| compound | symmetry | system | theory | remark | result |
|---|---|---|---|---|---|
| cubic gallium arsenide (GaAs) | #216 | glide on (110) with slip vector 1/2[1-10] | PBEsol on r²SCAN geometries | not checked against measurements | γ_us (normal and lateral relaxation) 1284 mJ/m² |
| cubic carbon (C) | #227 | glide on (111) with slip vector 1/2[1-10], shuffle-type slip plane | PBEsol on r²SCAN geometries | not checked against measurements | γ_us (normal and lateral relaxation) 8932 mJ/m² |
| CoAl | Pm-3m | slip by 1/2[1-11] on (110), under 2% compressive biaxial strain in the plane | r²SCAN | not checked against measurements | unstable SFE with out-of-plane relaxation only 1647 mJ/m²; position of the unstable stacking fault as a fraction of the slip vector (normal relaxation only) 0.6; theoretical shear strength from the maximum slope of the γ-surface slip path, with relaxation only perpendicular to the slip plane 19.34 GPa; generalised stacking fault energy at complete slip, with relaxation restricted to the normal direction 1432 mJ/m² |
| Si | Fd-3m | slip by 1/2[1-10] on (111), in the glide set | r²SCAN | not checked against measurements | unstable SFE with out-of-plane relaxation only 4647 mJ/m²; position of the unstable stacking fault as a fraction of the slip vector (normal relaxation only) 0.5; theoretical shear strength from the maximum slope of the γ-surface slip path, with relaxation only perpendicular to the slip plane 47.68 GPa |
| BeSe | F-43m | slip by 1/2[1-10] on (111), in the shuffle set | HSE06 on r²SCAN geometries | not checked against measurements | γ_us (normal and lateral relaxation) 1342 mJ/m² |
| tetragonal niobium arsenide (NbAs) | #109 | glide by [1-10] on the (001) slip plane, d = 1.97 Å between the atomic planes on either side of the cut | RPBE on r²SCAN geometries | not checked against measurements | unstable SFE with out-of-plane relaxation only 1370 mJ/m² |
| CdS | F-43m | slip by 1/2[110] on (001), between atomic planes 1.47 Å apart | HSE06 on r²SCAN geometries | not checked against measurements | unstable SFE with out-of-plane relaxation only 1315 mJ/m² |
| cubic indium phosphide (InP) | #216 | glide on (111) with slip vector 1/6[11-2], slip between the narrowly spaced planes (glide set), 2×10²⁰ conduction electrons per cubic centimetre | LDA on r²SCAN geometries | not checked against measurements | unstable SFE with out-of-plane relaxation only 1165 mJ/m²; generalised stacking fault energy at complete slip, with relaxation restricted to the normal direction 24.9 mJ/m² |
| hexagonal germanium (Ge) | #194 | glide on (10-10) with slip vector 1/3[-12-10], d = 2.31 Å between the atomic planes on either side of the cut | HSE06 on r²SCAN geometries | not checked against measurements; the cell has little or no gap | unstable SFE with out-of-plane relaxation only 1581 mJ/m² |
| ZnSe | F-43m | slip by 1/2[1-10] on (110) | HSE06 on r²SCAN geometries | not checked against measurements | unstable SFE with out-of-plane relaxation only 969 mJ/m² |
| hexagonal indium nitride (InN) | #186 | glide on (0001) with slip vector 1/3[1-100], slip between the narrowly spaced planes (glide set), 2×10²⁰ conduction electrons per cubic centimetre | r²SCAN | not checked against measurements | unstable SFE with out-of-plane relaxation only 1452 mJ/m²; position of the unstable stacking fault as a fraction of the slip vector (normal relaxation only) 0.5; theoretical shear strength from the maximum slope of the γ-surface slip path, with relaxation only perpendicular to the slip plane 22.69 GPa; generalised stacking fault energy at complete slip, with relaxation restricted to the normal direction 82.1 mJ/m² |
| tetragonal germanium dioxide (GeO₂) | #136 | glide by [001] on the (110) slip plane, d = 0.70 Å between the atomic planes on either side of the cut | PBEsol on r²SCAN geometries | not checked against measurements | unstable SFE with out-of-plane relaxation only 2003 mJ/m² |
| cubic magnesium oxide (MgO) | #225 | glide on (001) with slip vector 1/2[110], d = 2.10 Å between the atomic planes on either side of the cut | r²SCAN | not checked against measurements | unstable SFE with out-of-plane relaxation only 2037 mJ/m²; position of the unstable stacking fault as a fraction of the slip vector (normal relaxation only) 0.5; theoretical shear strength from the maximum slope of the γ-surface slip path, with relaxation only perpendicular to the slip plane 27.63 GPa |
| tetragonal titanium trialuminide (TiAl₃) | #139 | glide by [010] on the (001) slip plane, d = 2.14 Å between the atomic planes on either side of the cut | RPBE on r²SCAN geometries | not checked against measurements | unstable SFE with out-of-plane relaxation only 1795 mJ/m² |
| orthorhombic nickel monosilicide (NiSi) | #62 | glide by [100] on the (010) slip plane, spacing of the two atomic layers either side of the cut: 1.67 Å, lattice constants in the order b < a < c | RPBE on r²SCAN geometries | not checked against measurements | unstable SFE with out-of-plane relaxation only 1579 mJ/m² |
| cubic boron nitride (BN) | #216 | glide on (111) with slip vector 1/6[11-2], glide set, on the plane adjacent to a pre-existing intrinsic stacking fault, as in twinning | HSE06 on r²SCAN geometries | not checked against measurements | unstable stacking fault energy γ_usf relative to the perfect crystal, relaxed only along the fault normal 3789 mJ/m²; GSFE at full slip relative to the perfect crystal, out-of-plane relaxation only 191 mJ/m² |